Simulation summary

We ran r2SCAN on L1₁-ordered PtCu and found that its TCR at 300 K is 0.36 % per K, its electrical resistivity at 77 K is 0.57 micro-ohm cm, its ρ$_{wire}$ (8 nm, 300 K, best of three axes) is 8.0 micro-ohm cm, its current-weighted MFP at 300 K is 28 nm, its Drude lifetime τ$_{D}$ at T = 300 K is 28 fs and its electronic contribution to the thermal conductivity at 300 K (Wiedemann–Franz law) is 220 W/(m·K).
We ran r2SCAN on Mg2TiRh5B2 (P4/mbm) and found that its TCR at 300 K is 0.39 % per K, its electrical resistivity at 77 K is 1.9 micro-ohm cm, its ρ$_{wire}$ (8 nm, 300 K, best of three axes) is 14 micro-ohm cm, its current-weighted MFP at 300 K is 17 nm, its Drude lifetime τ$_{D}$ at T = 300 K is 27 fs and its electronic contribution to the thermal conductivity at 300 K (Wiedemann–Franz law) is 50 W/(m·K).
We ran r2SCAN on Y4AsP2S (P2/m) and found that its TCR at 300 K is 0.38 % per K, its electrical resistivity at 77 K is 1.9 micro-ohm cm, its ρ$_{wire}$ (8 nm, 300 K, best of three axes) is 48 micro-ohm cm, its current-weighted MFP at 300 K is 16 nm, its Drude lifetime τ$_{D}$ at T = 300 K is 19 fs and its electronic contribution to the thermal conductivity at 300 K (Wiedemann–Franz law) is 45 W/(m·K).
We ran r2SCAN on α-pentatantalum trisilicide and found that its TCR at 300 K is 0.37 % per K, its electrical resistivity at 77 K is 3.4 micro-ohm cm, its current-weighted MFP at 300 K is 7.9 nm, its Drude lifetime τ$_{D}$ at T = 300 K is 13 fs, its electronic contribution to the thermal conductivity at 300 K (Wiedemann–Franz law) is 32 W/(m·K) and its free-carrier plasma frequency is 4.0 eV.
When Nb$_{2}$Se (C2/m) is calculated with r2SCAN, the TCR at 300 K is 0.36 % per K, the electrical resistivity at 77 K is 16 micro-ohm cm, the ρ$_{wire}$ (8 nm, 300 K, best of three axes) is 110 micro-ohm cm, the current-weighted MFP at 300 K is 2.7 nm, the Drude lifetime τ$_{D}$ at T = 300 K is 7.4 fs and the electronic contribution to the thermal conductivity at 300 K (Wiedemann–Franz law) is 6.7 W/(m·K).
We ran r2SCAN on YPdZn (Pnma) and found that its TCR at 300 K is 0.35 % per K, its electrical resistivity at 77 K is 5.2 micro-ohm cm, its ρ$_{wire}$ (8 nm, 300 K, best of three axes) is 25 micro-ohm cm, its current-weighted MFP at 300 K is 6.6 nm, its Drude lifetime τ$_{D}$ at T = 300 K is 11 fs and its electronic contribution to the thermal conductivity at 300 K (Wiedemann–Franz law) is 27 W/(m·K).
We ran r2SCAN on Hf$_{3}$C$_{2}$N (P$\bar{3}$m1) and found that its TCR at 300 K is 0.48 % per K, its electrical resistivity at 77 K is 0.92 micro-ohm cm, its ρ$_{wire}$ (8 nm, 300 K, best of three axes) is 26 micro-ohm cm, its current-weighted MFP at 300 K is 16 nm, its Drude lifetime τ$_{D}$ at T = 300 K is 16 fs and its electronic contribution to the thermal conductivity at 300 K (Wiedemann–Franz law) is 72 W/(m·K).
We ran r2SCAN on TmIrSn (P$\bar{6}$2m) and found that its TCR at 300 K is 0.34 % per K, its electrical resistivity at 77 K is 9.8 micro-ohm cm, its ρ$_{wire}$ (8 nm, 300 K, best of three axes) is 34 micro-ohm cm, its current-weighted MFP at 300 K is 5.5 nm, its Drude lifetime τ$_{D}$ at T = 300 K is 7.9 fs and its electronic contribution to the thermal conductivity at 300 K (Wiedemann–Franz law) is 16 W/(m·K).
When RhGa$_{4}$Al (I4/mcm) is calculated with r2SCAN, the TCR at 300 K is 0.35 % per K, the electrical resistivity at 77 K is 10 micro-ohm cm, the ρ$_{wire}$ (8 nm, 300 K, best of three axes) is 48 micro-ohm cm, the current-weighted MFP at 300 K is 3.1 nm, the Drude lifetime τ$_{D}$ at T = 300 K is 5.1 fs and the electronic contribution to the thermal conductivity at 300 K (Wiedemann–Franz law) is 13 W/(m·K).
When MoSi2-type Zr$_{2}$Cu is calculated with r2SCAN, the TCR at 300 K is 0.35 % per K, the electrical resistivity at 77 K is 6.8 micro-ohm cm, the ρ$_{wire}$ (8 nm, 300 K, best of three axes) is 49 micro-ohm cm, the current-weighted MFP at 300 K is 5.7 nm, the Drude lifetime τ$_{D}$ at T = 300 K is 9.7 fs and the electronic contribution to the thermal conductivity at 300 K (Wiedemann–Franz law) is 21 W/(m·K).
We ran r2SCAN on BaPdSb$_{2}$ (Cmcm) and found that its TCR at 300 K is 0.34 % per K, its electrical resistivity at 77 K is 7.7 micro-ohm cm, its ρ$_{wire}$ (8 nm, 300 K, best of three axes) is 38 micro-ohm cm, its current-weighted MFP at 300 K is 8.4 nm, its Drude lifetime τ$_{D}$ at T = 300 K is 11 fs and its electronic contribution to the thermal conductivity at 300 K (Wiedemann–Franz law) is 20 W/(m·K).
When Sr$_{2}$AlSi$_{3}$ (Imm2) is calculated with r2SCAN, the TCR at 300 K is 0.37 % per K, the electrical resistivity at 77 K is 5.4 micro-ohm cm, the ρ$_{wire}$ (8 nm, 300 K, best of three axes) is 37 micro-ohm cm, the current-weighted MFP at 300 K is 5.9 nm, the Drude lifetime τ$_{D}$ at T = 300 K is 8.4 fs and the electronic contribution to the thermal conductivity at 300 K (Wiedemann–Franz law) is 19 W/(m·K).